DFT results

Formula & Symmetry & System & experimental value & Theory & Calculated band gap [eV] \\
\hline
CsBiTe2 & R3m & - & - & DFT-HSE06 & 1.5 \\
ZrMo2O8 & P-3m1 & at 4.5 GPa & - & r²SCAN0 & 5.4 \\
sodium tantalum niobium oxide Na2TaNbO6 & Imm2, #44 & - & - & DFT-HSE06 & 3.6 \\
CTe2 & P42/mnm, #136 & - & - & HSE06+D3 & 1.7 \\
SiO2 & P212121, #19 & ε_biax = +2% in the (010) plane, all other strains zero & unstrained SiO2 (hexagonal, P3121): band gap = 8.9 eV (direct) & DFT-HSE06 & 7.4 \\
intermetallic Au2Ag2Ga & C2/c, #15 & - & - & DFT-HSE06 & 0.0 \\
intermetallic Ti2RuNiBi2 & I-42d, #122 & biaxial ε_∥ = +0.8%, (001) plane & - & PBE0-1/3 & 1.6 \\
WSnO4 & Pnna & +3.6% shear strain between [010] and [001] & unstrained WSnO4 (α, Pnna): band gap = 1.7 eV (approximate) & DFT-HSE06 & 2.2 \\
YCuO3 & R-3c & +1.6% biaxial strain in the (0001) plane & - & HSE12s & 0.0 \\
hcp Al & P63/mmc & +1.6% uniaxial strain along [0001] & unstrained Al (Fm-3m): band gap = 0 eV (a metal, no gap) & DFT-HSE06 & 0.0 \\
CoTe & I-4m2 & - & - & PBEsol+SOC & 0.0 \\
Ru2B3 & P63/mmc & at 5 GPa & - & vdW-DF-cx & 0.0 \\
SnSi4Ge4C & Cm, #8 & biaxial ε_∥ = +1.5%, (100) plane & - & vdW-DF3-opt1 & 0.0 \\
cotunnite HfO2 & Pnma, #62 & - & HfO2 (amorphous): band gap = 5.7 eV (electron energy loss spectroscopy) & DFT-HSE06 & 5.0 \\
calcium bismuth oxide CaBi2O6 & P-31m, #162 & biaxial ε_∥ = +0.5%, (10-10) plane & - & MN15 & 4.4 \\
Zn3SnHg2S6 & P1 & - & - & DFT-PBEsol & 0.6 \\